DFT results

When Sn-site vanadium in MgGa2SnN4 (space group I-42m) (1 out of 4) is calculated with DFT-HSE06 (remark: doubtful: it includes the strain energy of another functional's geometry), the ΔE_sub is -2.48 eV.
When ordered NbW0.5Mo0.5Se4 (space group P1) is calculated with HISS, the density of electronic states g(E) within roughly 0.4 eV on either side of the Fermi level is 0.327 states/eV per atom.